First-principles data

| Formula | Symmetry | System | Theory | Remark | Result |
|---|---|---|---|---|---|
| amorphous In-Ga-Zn-O (In:Ga:Zn = 3:2:1) | - | O atom (neighbours Ga at 1.84 Å (which has 4 O), In at 2.12 Å (5 O), In at 2.21 Å (6 O); 2.47 Å from the defect) at an O vacancy (charge 0; the missing O was bonded to 2 In and 2 Ga; nearest metals Ga at 1.7 Å, Ga at 1.8 Å, In at 2.0 Å, In at 2.4 Å and In at 3.5 Å) | LAK ΔSCF on r2SCAN geometries | not checked against measurements; a learned potential made the glass; includes a lasting rearrangement of the glass | XPS chemical shift ΔEb of the O 1s level relative to its mean in the defect-free film 0.46 eV |
| monoclinic Ga2O3 | - | Sn_Ga-v_O complex, on the 6-fold O-coordinated Ga site (mean Ga–O 2.00 Å) and the 4-fold Ga-coordinated O site (mean O–Ga 2.01 Å), magnetic moment 1 μB in the +2 charge state and 0 μB in the +1 state, metastable configuration for charges +2 and +1 | DD-r2SCAN | one charge is never the lowest (negative U); the pair isn't bound at some charges | (+2/+1) CTL above the VBM 3.28 eV; (+2/+1) CTL below the CBM 2.26 eV |
| gaseous TaHF4 | - | name: tetrafluorohydridotantalum | binary-encounter-Bethe (BEB) theory on G0W0 levels//ωB97X-D3(BJ) | not checked against measurements | peak total electron-impact ionisation cross-section 8.83 Å²; peak position of the electron-impact ionization cross section 110 eV |
| beta-Si3N4 | P63/m | Rh on Si's site, charge -2, spin 3/2, about Cs symmetry, nucleus: N with 3 Si at 1.70 to 1.75 Å, 4.53 Å from the atom with the most spin, mean of 2 alike | DFT-HSE06 | - | a_iso(¹⁴N) 1.32 MHz; dipolar hyperfine coupling T of ¹⁴N (A∥ = A_iso + 2T) 0.14 MHz; ¹⁴N NQCC -2.05 MHz; η_EFG 0.32; spin-up minus spin-down electron count in the atom's Voronoi cell 0.007 electrons; atomic s spin population ρs (PAW sphere) 0.001 electrons |
| α-cristobalite SiO2(101) surface with 4.9 single silanol groups per nm² | - | band of the antisymmetric Si-O stretch of O bonded to two Si (one mode per cell) at the reacting site after the step O-H* + SiMe3(OEt) → O-SiMe2(OEt)* + CH4, 1.6 nm² per periodic cell | DFT-PBEsol | the product may have lower forms | average interatomic distance in the bonds that stretch 1.617 Å |
| inverse spinel Zn2SnO4 | P4122 | point defect Sc_Zn, lattice site of multiplicity 4 and Wyckoff letter a, bonded to 6 O, bond lengths averaging 2.13 Å | DFT-HSE06 | - | Sc–O nearest-neighbour bond length for charge +1 2.04 Å; scandium displacement from the lattice site in the +1 charge state 0.01 Å |
| reaction of H3PO4 with Hf(OH)3–OHf(OH)3 (model compound for HfO2) that cleaves the Hf–O linkage in aqueous solution | - | 1 further explicit water, [etchant] = 1 M, path with the metal binding the incoming group first | LC-ωPBE-D3(BJ)/SMD//B3LYP-D4 | this method missed its lab check; includes the metal's uptake of water; the metal may hold too few waters; forms with a further bridge, which can be much lower, were left out | Gibbs free energy of the fourth transition state (Hf-O bond cleavage) relative to the separated reactants at 25 °C -73.4 kJ mol⁻¹; Gibbs free energy of the product complex relative to the separated reactants at 25 °C -80.3 kJ mol⁻¹ |
| hydrolytic cleavage of the Si-O linkage of Si(C6H5)(OH)2-OSiH3 by H3O⁺(aq) (cluster model, low-k film or silane monolayer) | - | explicit solvation by 3 further H2O, 1 mol dm⁻³ etchant, by an associative mechanism | PBE0-D3(BJ)/SMD//B3LYP-D4 | this method missed its lab check; probably too high, as the hydronium must stay beside the bond | G_rel of the reactant complex (RC) at 25 °C, with the infinitely separated reactants set to zero 23.4 kJ mol⁻¹; free energy of TS1 (Si–O formation with H transfer) relative to the isolated reactants at 25 °C 80.4 kJ mol⁻¹; ΔG(separated reactants → intermediate adduct) at 25 °C 78.2 kJ mol⁻¹; Gibbs free energy ΔG at 25 °C of the second transition state, in which the Si–O bond breaks and H is transferred, referenced to infinitely separated reactants 76.3 kJ mol⁻¹; Gibbs free energy of the product complex relative to the separated reactants at 25 °C 43.6 kJ mol⁻¹ |
| free sheet of graphene | - | one impact of a neutral 25 eV Ar atom, incident along the normal, aimed at a point 0.1 Å from the highest C atom, on a line that passes 0.10 Å from C at the top and 1.36 Å from C at the top, slab at 0 K, at the moment of the greatest force on the projectile | RPBE on r2SCAN geometries | not checked against measurements; one trajectory, not a mean | potential energy referenced to the undisturbed surface and a distant projectile 12.82 eV |
| zero-bias MIM junction of FE Hf0.5Zr0.5O2(001) (Pca2_1) with W(110) on both sides | - | 8 cation planes thick, ordered alloy, bcc W strained to fit the film, abrupt single-domain model, polarization counted from cubic fluorite, with W in place of all the outermost cations and 1 O added for each outermost cation at its top interface, polarized toward the top interface | TASK on r2SCAN+rVV10 geometries | not checked against measurements | out-of-plane electric field in the film (negative when opposite to the polarization) 0.5 MV/cm |
| reaction Ru(cymene)(tmm)* → Ru(cyclo[C(CH(CH3)2)CHCHC(CH2)CHCH])(tmm)* + H* on Ru(0001) precovered with 3.8 NH per nm² | - | 1.59 nm² cell, cymene: p-cymene, tmm: trimethylenemethane | harmonic transition-state theory on RPBE//rev-vdW-DF2 | any barrier to entering the layer is left out; may be too fast, as any rise to the separated fragments isn't counted | log10 of the reactive sticking coefficient at 300 °C, neglecting site blocking by the layer -24.0 |
| wurtzite AlN | P63mc | Si on Al's site next to interstitial N, charge 0, Cs symmetry, local vibrational mode: the 2nd highest of 2 | HSE06 at r2SCAN's lattice | may lie within the host's longitudinal optical band | harmonic wavenumber ν̃ 917 cm⁻¹ |
| initially bare TiN(100), after 2.8 exchanges per nm² of N for 3 Cl | - | one impact of a neutral 25 eV Ar atom, incident along the normal, aimed at a point 0.1 Å from the highest Ti atom, on a line that passes 0.10 Å from Ti at the top and 0.09 Å from N 1.9 Å below the top, slab at 0 K | r2SCAN molecular dynamics | one trajectory, not a mean | kinetic energy of all atoms neither sputtered nor reflected at the end of the run (264 fs) 7.45 eV; ΔPE at the last time step (264 fs) 9.91 eV; heat carried away to the surrounding material via damping during the entire 264 fs simulation 4.58 eV |
| formation of [Ti(C3H5O3)(OH)(H2O)3]²⁺ from [TiO(H2O)5]²⁺ and C3H6O3 with release of 2 H2O in aqueous solution | - | ligand, in any protonation state: L-lactate | ωB97M-V/SMD//B3LYP-D4 with 12 explicit outer waters plus a DLPNO-CCSD(T) correction found without them | not checked against measurements, and ωB97M-V/SMD's mean absolute error on binding constants is 2.5 log units | decimal logarithm of the equilibrium constant K at 25 °C -3.6 |
| amorphous Ga-Zn oxide (Ga:Zn = 5:1) | - | O atom (bonded to 2 Ga and 1 Zn at 1.82 to 1.93 Å), defect-free, quenched sample 3 | LAK on r2SCAN geometries | such values missed their lab check; a learned potential made the glass | NQCC C_Q for ¹⁷O 5.14 MHz |
| Co | P63/mmc | step running along the [0001] direction on the (10-10) facet, (2-1-10) vicinal slab, no reconstruction, step height 1 layer, terrace width 3.7 Å, short first interlayer spacing on the terrace, second-lowest-energy step-edge termination (PBEsol), minimum coordination number 5 at Co | DFT-PBEsol | the same calculation in r2SCAN+rVV10 missed its lab check | step formation energy E_step per unit cell along the step 1109 meV; step line energy 279.9 meV/Å |